DFT results

We ran HSE06+D3(BJ) on TaMoO4 (P2/m, no. 10) and found that its computed band gap is 1.47 eV.
We ran r2SCAN meta-GGA on RhIr2Co2 (P4/n, no. 85) (superlattice with a 2 + 2 repeat) and found that its density is 15.46 g/cm³, its mean distance to the nearest neighbour is 2.532 Å, its lattice constant a is 6.006 Å, its lattice constant c is 7.208 Å, its mean distance from Ir to its 12 nearest neighbours is 2.672 Å and its mean distance from Co to its 12 nearest neighbours is 2.606 Å.
We ran PET-OMat-S+D3(BJ) (machine-learned potential) on a sheet of Te2Se and found that its formation energy is 0.15 eV per atom.
We ran DFT-LDA on HfCrCN (I-4m2, no. 119) (superlattice with a 1 + 1 repeat) and found that its computed band gap is 0.00 eV.
We ran DFT (PBEsol) on MgSe (P42/mnm, no. 136) and found that its formation energy is -1.19 eV per atom. As measured, MgSe (NaCl type (B1), Fm-3m) has a formation enthalpy of -272 kJ/mol (298 K).
We ran PET-OMat-S (machine-learned potential) on Sn4AuSb (R-3m, no. 166) and found that its volume is 29.0 Å³ per atom.
We ran r2SCAN meta-GGA on PbPtPdYb (P4/mmm, no. 123) (superlattice with a 3 + 3 repeat) and found that its mean distance from Pb to its 12 nearest neighbours is 3.177 Å.
When Au2CuLa (Cmcm, no. 63) is calculated with HSE06 hybrid DFT, the formation energy is -0.53 eV per atom.